Computed values

Formula; Symmetry; Case; Theory; Remark; Result; measured
monoclinic TaNSe; No. 12; -; HSE06; -; heat of formation -0.75 eV/atom; -
rhombohedral Be₃MgS₂Se₂; No. 160; -; r2SCAN; -; average volume per atom 17.8 Å³/atom; -
tetragonal Ti₃HfCu₂; No. 123; -; optPBE-vdW; -; average volume per atom 16.4 Å³/atom; -
BaAgGe3; I4mm; -; r2SCAN; without LO-TO splitting; highest phonon wavenumber at q = 0 (without LO–TO splitting) 196 cm-1; -
D022 NbGa₃; -; ε_[001] = +0.8%, uniaxial; PBEsol; doubtful; "orientationally averaged unscreened plasma frequency 2.312 eV; ωp ∥ c 2.455 eV"; -
Ir2In2Al; C2/m; -; HSE06; -; theoretical electronic band gap 0.00 eV; -
monoclinic Ta₄GeP₃; No. 5; -; PBEsol; -; compression modulus 207 GPa; -
tetragonal Na₃LiTe₂; No. 115; -; BEEF-vdW; -; "harmonic mean of the directional hole effective masses 0.658 m_0; Hill shear modulus 10.88 GPa; isotropic Young's modulus in the Voigt–Reuss–Hill (VRH) scheme 28.05 GPa; elastic tensor component C11 38.33 GPa; elastic tensor component C12 13.27 GPa"; -
tetragonal In₅P₄Sb; No. 119; (001)-plane biaxial strain: -3%, cell clamped out of plane; PET-OMAD-S (machine-learned potential); -; lowest optical phonon frequency at Γ (imaginary shown as negative) 31.61 cm-1; -
orthorhombic Sr₂Ag₂AsPO₈; No. 38; ε_[010] = -2%, uniaxial; PET-MAD-S 1.6 (machine-learned potential); -; "strain energy 1.731 meV atom⁻¹; σ (uniaxial, tension positive) -1.832 GPa"; -
rhombohedral In₂Sc₂AlN₅; No. 160; -; BEEF-vdW; -; electron effective mass 0.41 m_0; -
tetragonal Li₂ClBr; No. 115; at 1 GPa; r2SCAN; without LO-TO splitting; highest phonon wavenumber at q = 0 (without LO–TO splitting) 399 cm-1; -
AuBe5-type ZrNi5; F-43m; -; r2SCAN; -; "lattice parameter along the a axis 6.647 Å; crystal density 8.699 g/cm^3; nearest-neighbor distance averaged over all atoms 2.467 Å"; a = 6.72 Å
monoclinic Rb₂In₂As₂O; No. 12; -; SevenNet-l3i5+D3(BJ) (machine-learned potential); -; average volume per atom 27.2 Å³/atom; -
monoclinic In₂ZnGeN₄; No. 6; lattice parameters set to In₂ZnSnN₄ values; PBEsol; without LO-TO splitting; highest phonon wavenumber at q = 0 (without LO–TO splitting) 627 cm-1; -
orthorhombic Rb₂InGaH₄; No. 38; -; LDA; -; harmonic mean of the directional hole effective masses 0.260 m_0; -
NbAu5; Cmmm; -; PBEsol; -; mean density of states in a window of roughly ±0.2 eV centred on EF 0.869 states/eV per atom; -
tetragonal CaGa₂SiN₄; No. 121; at 3 GPa; r2SCAN; without LO-TO splitting; highest phonon wavenumber at q = 0 (without LO–TO splitting) 852 cm-1; -
hexagonal SrRhSb; No. 194; -; PBEsol+SOC; -; mean density of states in a window of roughly ±0.2 eV centred on EF 0.869 states/eV per atom; -
hexagonal CsZnSb; No. 194; -; HSE06; -; average volume per atom 37.0 Å³/atom; -
ReNi2; Cmcm; -; PBEsol; without LO-TO splitting; highest phonon wavenumber at q = 0 (without LO–TO splitting) 283 cm-1; -
monoclinic Zr₂NbMo₅; No. 12; -; MACE-MPA-0 (machine-learned potential); -; average volume per atom 17.4 Å³/atom; -
monoclinic Ir₂CoNi; No. 12; ε_[100] = +0.75%, uniaxial; MACE-MPA-0 (machine-learned potential); -; average volume per atom 13.0 Å³/atom; -
Co4P4SeS3; R3; +1.2% biaxial strain in the (10-10) plane; GW (G0W0@r2SCAN); -; theoretical Eg (direct) 1.975 eV; -